Computed values

C_i in hafnium oxide HfO2 [P4_2/nmc, #137] was studied in r2SCAN, where its Bader charge on C for defect charge state q = +4 equals 2.05 e, its Bader charge on C for defect charge state q = +2 equals 1.19 e and its Bader charge on C for defect charge state q = 0 equals -0.04 e.
C on N's site in ScAl7N8 [Cm] (an ordered alloy, on the 4b site with 3 Al + 1 Sc neighbours at a mean 1.91 Å) was studied in r2SCAN (remark: this charge state isn't settled), where its Bader charge on C for defect charge state q = +1 equals -1.88 e.
C_O in zirconium oxide ZrO2 [Pca2_1, #29] (on the 4a site with 3 Zr + 1 O neighbours at a mean 2.23 Å) was studied in r2SCAN, where its Bader charge on C for defect charge state q = +4 equals 1.09 e, its Bader charge on C for defect charge state q = +3 equals 0.53 e, its Bader charge on C for defect charge state q = +2 equals -0.04 e, its Bader charge on C for defect charge state q = +1 equals -0.52 e, its Bader charge on C for defect charge state q = -1 equals -1.47 e and its Bader charge on C for defect charge state q = -2 equals -1.85 e.
Within r2SCAN, C on B's site in Al7BN8 [Cm] (an ordered alloy) is found to have a Bader charge on C for defect charge state q = +1 of 1.19 e, a Bader charge on C for defect charge state q = 0 of 0.83 e and a Bader charge on C for defect charge state q = -1 of 0.18 e.
C_i in CdI2-type HfS2 was studied in r2SCAN+rVV10 (remark: this charge state isn't settled), where its Bader charge on C for defect charge state q = 0 equals -1.38 e.
Within r2SCAN, C_Y in yttrium aluminum nitride YAl3N4 [Cm, #8] (an ordered alloy) is found to have a Bader charge on C for defect charge state q = +1 of 1.30 e and a Bader charge on C for defect charge state q = -1 of 0.58 e.
C on O's site in alpha-SnO [P4/nmm] was studied in r2SCAN+rVV10, where its Bader charge on C for defect charge state q = -1 equals -1.58 e and its Bader charge on C for defect charge state q = -2 equals -1.66 e.
Within r2SCAN, C_Al in zincblende AlP [F-43m, #216] is found to have a Bader charge on C for defect charge state q = +1 of -0.95 e.
Within PBEsol, the C_O substitution in the TiN(001)/amorphous Ta2O5/TiN(001) sandwich containing 5.2 extra O per nm² (in the electrode's outer plane at interface 1, at a site bonded to 1 Ta + 1 Ti, 8.6×10¹³ per cm²) (remark: one site in one model; the defect moves or rebonds away from this site) is found to have a Bader charge of the C atom of -0.80 e.
Within r2SCAN, C_i in gallium nitride GaN is found to have a Bader charge on C for defect charge state q = +4 of 1.59 e, a Bader charge on C for defect charge state q = +2 of 0.70 e, a Bader charge on C for defect charge state q = +1 of 0.25 e and a Bader charge on C for defect charge state q = -1 of -0.53 e.
C on Al's site in InAl7N8 [Cm] (an ordered alloy, on the 4b site with 4 N neighbours at a mean 1.89 Å) was studied in r2SCAN, where its Bader charge on C for defect charge state q = +1 equals 1.24 e, its Bader charge on C for defect charge state q = 0 equals 0.90 e and its Bader charge on C for defect charge state q = -1 equals 0.50 e.
Interstitial C in alpha-GeSe [Pnma] was studied in r2SCAN+rVV10, where its Bader charge on C for defect charge state q = +2 equals -1.02 e, its Bader charge on C for defect charge state q = +1 equals -1.07 e, its Bader charge on C for defect charge state q = 0 equals -1.14 e, its Bader charge on C for defect charge state q = -1 equals -1.17 e and its Bader charge on C for defect charge state q = -2 equals -1.22 e.